{"formula": "LiPdSn4", "sg": "I4/mcm, tetragonal", "xc": "DFT (r2SCAN)", "G-modulus [GPa]": 24, "E-modulus [GPa]": 64}
{"formula": "CaAl2Si2-type BaCd2As2", "sg": "P-3m1, trigonal", "xc": "hybrid DFT (HSE06)", "atomic volume [Å^3/atom]": 27.7}
{"formula": "Mn6PtAu2", "sg": "Immm, orthorhombic", "xc": "DFT (r2SCAN)", "mass density [g/cm³]": 11.05, "decomposition energy (negative if stable) [meV atom⁻¹]": 8, "atomisation energy per atom [eV atom⁻¹]": 3.95, "DOS(EF) [per eV per atom]": 0.46}
{"formula": "RaBaFeTeO6", "sg": "Cccm", "xc": "r2SCAN+U", "mass density [g/cm³]": 7.56}
{"formula": "NaLaVO4", "sg": "Cmcm, orthorhombic", "xc": "r2SCAN+U", "maximum local magnetic moment [μB]": 0.71, "magnetic polarization J [T]": 0.00, "energy change from FM to the most stable non-FM ordering [meV per magnetic atom]": -78}
{"formula": "K2ZnO2", "sg": "Ibam, orthorhombic", "expt.": "density = 3.45 g/cm³ (single crystal, X-ray density)", "xc": "hybrid DFT (HSE06)", "calculated minimum vertical gap between the valence and conduction bands [eV]": 3.62, "mass density [g/cm³]": 3.44, "decomposition energy (negative if stable) [meV atom⁻¹]": -16}
{"formula": "Tl2Te", "sg": "R-3m", "xc": "hybrid DFT (HSE06)", "calculated bandgap energy [eV]": 0.00}
{"formula": "YCuS2", "sg": "P21/c, monoclinic", "xc": "DFT (PBE)", "mass density [g/cm³]": 4.80, "decomposition energy (negative if stable) [meV atom⁻¹]": -3, "atomisation energy per atom [eV atom⁻¹]": 4.85}
{"formula": "Mn3HF5", "sg": "Pmn21", "case": "start: HSE06", "xc": "spin-polarised G0W0 from HSE06 (with PBEsol+U's spin-orbit coupling added)", "Eg (HSE06+G0W0+SOC) [eV]": 7.29, "conduction band edge spin splitting (HSE06+G0W0 with SOC) [eV]": 0.00, "onset of unoccupied d states measured from EC (G0W0+SOC, HSE06 starting point) [eV]": 0.06}
{"formula": "FeScSbO6", "sg": "P42nm, tetragonal", "xc": "DFT (PBE)", "maximum local magnetic moment [μB]": 1.61, "magnetic polarization J [T]": 0.00, "energy change from FM to the most stable non-FM ordering [meV per magnetic atom]": -17}
{"formula": "Mn2Pd", "sg": "Pnma, orthorhombic", "xc": "DFT (r2SCAN)", "calculated bandgap energy [eV]": 0.00}
{"formula": "NHCl4", "sg": "P-1, triclinic", "xc": "r2SCAN+D4", "calculated bandgap energy [eV]": 2.75}
{"formula": "TaWB", "sg": "Cmcm, orthorhombic", "xc": "DFT (PBE)", "K0 [GPa]": 294}
{"formula": "ordered ScIn0.5Al0.5", "sg": "Fm-3m, cubic", "xc": "DFT (r2SCAN)", "K0 [GPa]": 77}
{"formula": "MgCo2P2", "sg": "I4/mmm, tetragonal", "xc": "DFT (r2SCAN)", "K0 [GPa]": 156}
{"formula": "LuFeCo", "sg": "P4122", "xc": "DFT (r2SCAN)", "atomic volume [Å^3/atom]": 15.2}
{"formula": "KCuZrTe3", "sg": "Cmcm, orthorhombic", "xc": "r2SCAN+rVV10", "formation energy [eV atom⁻¹]": -0.95}
{"formula": "C3Sb", "sg": "P-3m1", "xc": "r2SCAN+rVV10", "mass density [g/cm³]": 3.83, "decomposition energy (negative if stable) [meV atom⁻¹]": 44, "atomisation energy per atom [eV atom⁻¹]": 6.44, "DOS(EF) [per eV per atom]": 0.00}
{"formula": "CaPd2AuBi", "sg": "P4/nmm, tetragonal", "xc": "DFT (r2SCAN)", "mass density [g/cm³]": 9.99, "atomisation energy per atom [eV atom⁻¹]": 3.67, "DOS(EF) [per eV per atom]": 0.35}
{"formula": "NaGe2N3", "sg": "Cmc21, orthorhombic", "xc": "DD-r2SCANH with spin-orbit coupling", "offset of the lowest direct gap above the band gap computed with DD-r²SCANH [eV]": 0.13}
{"formula": "Gd2NiSiI", "sg": "P63mc", "xc": "r2SCAN+rVV10", "remark": "the magnetic order is undecided", "maximum local magnetic moment [μB]": 7.17, "magnetic polarization J [T]": 1.48, "magnitude of the spin polarisation P at the Fermi energy [%]": 48, "energy change from FM to the most stable non-FM ordering [meV per magnetic atom]": 3}
{"formula": "MgNiH4", "sg": "I4/mcm", "xc": "the learned potential PET-OMATPES, at its own relaxed structure and not DFT's", "volume V after geometry optimisation with a machine-learned force field [Å^3/atom]": 7.60, "MLIP formation energy (MLIP-relaxed structures) [eV atom⁻¹]": -0.003, "MLIP energy above competing phases (MLIP-relaxed structures) [meV atom⁻¹]": 174}
{"formula": "KAlGe3O8", "sg": "P-3m1, trigonal", "xc": "r2SCAN+rVV10", "formation energy [eV atom⁻¹]": -2.15}
{"formula": "KNiCoSe2", "sg": "C222, orthorhombic", "case": "double counting: fixed, kelvin: 600", "xc": "PBEsol+DMFT at 600 K with a fixed double counting", "magnetic-ion PDOS normalized to the total DOS at the poorer DMFT gap edge (0 when the gap is absent or determined by a wide band) [%]": 0.0}
{"formula": "Li5Mn3N6", "sg": "P31m, trigonal", "xc": "DFT (r2SCAN)", "formation energy [eV atom⁻¹]": -0.55}
{"formula": "CuFeBr4", "sg": "P-42c", "xc": "r2SCAN+U+rVV10", "atomic volume [Å^3/atom]": 27.8}
{"formula": "Tl2CuFeF6", "sg": "I4/mmm", "xc": "r2SCAN+U", "maximum local magnetic moment [μB]": 3.99, "magnetic polarization J [T]": 0.00, "energy change from FM to the most stable non-FM ordering [meV per magnetic atom]": -26}
{"formula": "KZnSb", "sg": "P-6m2, hexagonal", "xc": "HSEsol", "calculated minimum vertical gap between the valence and conduction bands [eV]": 1.32, "mass density [g/cm³]": 4.04, "decomposition energy (negative if stable) [meV atom⁻¹]": 13}
{"formula": "TiMoF6", "sg": "P21/c, monoclinic", "xc": "r2SCAN+U", "remark": "the magnetic order is undecided", "magnetic moment [μB/atom]": 0.50}
{"formula": "Ba(HF2)F", "sg": "P42/mnm, tetragonal", "xc": "r2SCAN+rVV10", "atomic volume [Å^3/atom]": 13.5}
{"formula": "NaLi2YP2", "sg": "P-3m1, trigonal", "xc": "PET-OMAD", "thermal pressure coefficient at 300 K from a machine-learning potential [MPa/K]": 3.36}
{"formula": "Nb7Sn", "sg": "Im-3m", "xc": "DFT (PBE)", "G-modulus [GPa]": 59, "E-modulus [GPa]": 159}